Computed values

Q: What does transition-state theory on r²SCAN+rVV10 (no better than guessing on published processes) give for the initial uptake of AsH3 with no inhibitor on bare Si(100), with buckled dimers (p(2×2)) versus amorphous Si2N2O with 1.7 NH2, 3.4 OH and 3.4 NH per nm² (precursor pressure of 10 Pa) (remark: this method missed its lab check on sticking probabilities; first steps on ideal surfaces, not a film's selectivity; one patch of a glass that a learned potential made; the slab has a lower form; this approach missed its lab check on selectivity)?
A: The log10 of the ratio of the uptake rate on bare Si to that on Si2N2O at 400 °C is 16.2.